Compound & Case & Method & Remark & Result \\
\hline
pristine α-Al₂O₃(0001) & ordered monolayer of the thiol C8H18S (R-SH → RS* + H*, R = octyl, H* on a surface anion), molecular coverage 2.56 nm⁻², 1 per periodic cell & r²SCAN+rVV10 on rev-vdW-DF2 geometries & this kind of calculation missed its lab check; such changes were mostly too negative & work function change upon coating (vacuum level shift, no band bending) 1.20 eV \\
bare W(110) substrate & ordered monolayer of the sulfonic acid C4H10O3S (R-SO3H → RSO3* + ½ H2, R = butyl), molecular coverage 3.54 nm⁻², 1 per periodic cell & BEEF-vdW on rev-vdW-DF2 geometries & this kind of calculation missed its lab check; such changes were mostly too negative & ΔWF upon coating -2.92 eV \\